[r2SCAN+rVV10] tetragonal Li2CuBN2 [P42/mnm]: theoretical density = 3.36 g/cc, E_compound − E_competing phases = 143 meV/atom, crystal binding energy relative to isolated atoms = 4.55 eV atom⁻¹
[DFT (r2SCAN)] hexagonal Pa3O8 [P-62m]: theoretical density = 7.87 g/cc, crystal binding energy relative to isolated atoms = 7.36 eV atom⁻¹, density of states at the Fermi level = 0.517 per eV per atom
[r2SCAN+rVV10] LiGaSb4 [F222]: theoretical density = 5.45 g/cc, crystal binding energy relative to isolated atoms = 2.80 eV atom⁻¹
[DFT (r2SCAN)] rhombohedral Cu6Cr3RhMo4O24 [R-3]: theoretical density = 5.93 g/cc, E_compound − E_competing phases = 23 meV/atom, crystal binding energy relative to isolated atoms = 5.07 eV atom⁻¹
[DFT (r2SCAN)] orthorhombic CaPtRh2O6 [Cmmm]: theoretical density = 7.71 g/cc, E_compound − E_competing phases = -3 meV/atom, crystal binding energy relative to isolated atoms = 4.96 eV atom⁻¹, density of states at the Fermi level = 0.29 per eV per atom
[r2SCAN+rVV10] monoclinic NbOCl2 (niobium oxide dichloride) [C2]: theoretical density = 3.71 g/cc, E_compound − E_competing phases = -37 meV/atom, crystal binding energy relative to isolated atoms = 5.19 eV atom⁻¹
[r2SCAN+rVV10] rhombohedral Bi2Sb2Te [R-3m]: theoretical density = 8.26 g/cc, E_compound − E_competing phases = 94 meV/atom, crystal binding energy relative to isolated atoms = 2.64 eV atom⁻¹, density of states at the Fermi level = 0.60 per eV per atom
[r2SCAN+rVV10] trigonal KMoO2F [P3121]: theoretical density = 4.77 g/cc, E_compound − E_competing phases = 78 meV/atom, crystal binding energy relative to isolated atoms = 5.10 eV atom⁻¹, density of states at the Fermi level = 0.10 per eV per atom